Compound	Space group	Method	Cell volume per atom [Å³ per atom]
orthorhombic YNiAl₃	Pnma	r²SCAN	17.3
rhombohedral KCdCl₃	R3̄m	vdW-DF3-opt2	29.9